DFT results

BEEF-vdW gives trigonal AgPd2Sn2 (P-3m1) a lowest optical phonon at the zone centre (negative if imaginary) of 72.46 cm⁻¹.

r2SCAN meta-GGA predicts that monoclinic AsGa4In2P3Sb2 (C2) has a lowest optical phonon at the zone centre (negative if imaginary) of 48.83 cm⁻¹.

r2SCAN+rVV10 gives 1T-MnSe2 (P-3m1) a lowest optical phonon at the zone centre (negative if imaginary) of 139.8 cm⁻¹.

r2SCAN+rVV10 predicts that monoclinic Hf2S6Ti (C2/m) (remark: doubtful) has a lowest optical phonon at the zone centre (negative if imaginary) of 35.62 cm⁻¹.

HSE06 hybrid DFT predicts that orthorhombic Pt2Ta (Cmcm) (+1.5% uniaxial strain along [100]) has a lowest optical phonon at the zone centre (negative if imaginary) of 45.67 cm⁻¹.

r2SCAN+D3(BJ) predicts that orthorhombic CuGeO3 (Pmma) (remark: not the ground state; doubtful) has a lowest optical phonon at the zone centre (negative if imaginary) of 54.94 cm⁻¹.

DFT (PBEsol) gives cubic IrMgPtTi (F-43m) a lowest optical phonon at the zone centre (negative if imaginary) of 107.8 cm⁻¹.

rVV10 predicts that trigonal Mo2S4Se2Ti (P-3m1) has a lowest optical phonon at the zone centre (negative if imaginary) of 23.14 cm⁻¹.

r2SCAN meta-GGA predicts that β-HfMo2O8 (C2/c) (+2% biaxial strain in the (001) plane, other dimensions held) has a lowest optical phonon at the zone centre (negative if imaginary) of 69.01 cm⁻¹, a mean electronic relative permittivity of 4.386 and a long-wavelength refractive index (mean over directions) of 2.094.

DFT (PBEsol) predicts that tetragonal Al4As2PSb (I-42m) (+3% uniaxial strain along [100]) has a lowest optical phonon at the zone centre (negative if imaginary) of 85.11 cm⁻¹, a mean lattice thermal conductivity at 300 K of 29.43 W/(m K), a lattice thermal conductivity across the c axis at 300 K of 30.56 W/(m K), a lattice thermal conductivity along the c axis at 300 K of 27.17 W/(m K) and a mean lattice thermal conductivity at 300 K with a single isotope of each element of 29.81 W/(m K).

DFT (PBEsol) gives RbNaMg2P2 (P4mm) a lowest optical phonon at the zone centre (negative if imaginary) of 86.44 cm⁻¹.

HSE06 hybrid DFT predicts that RbTaO3 (R-3) has a lowest optical phonon at the zone centre (negative if imaginary) of 81.04 cm⁻¹.

DFT (PBEsol) predicts that rhombohedral Hg5S2Se3 (R3m) has a lowest optical phonon at the zone centre (negative if imaginary) of 17.36 cm⁻¹ and a lattice thermal conductivity across the c axis at 300 K of 0.890 W/(m K).

DFT (PBEsol) predicts that trigonal Al3In3NP5 (P3m1) (+0.5% uniaxial strain along [1-100]) has a lowest optical phonon at the zone centre (negative if imaginary) of 36.90 cm⁻¹.

r2SCAN meta-GGA gives orthorhombic AgCu3Ru2 (Amm2) (at 1.5 GPa) a lowest optical phonon at the zone centre (negative if imaginary) of 56.51 cm⁻¹.

PET-OMAD-S (machine-learned potential) predicts that CsMg2GaSe4 (I-42m) has a lowest optical phonon at the zone centre (negative if imaginary) of 37.81 cm⁻¹.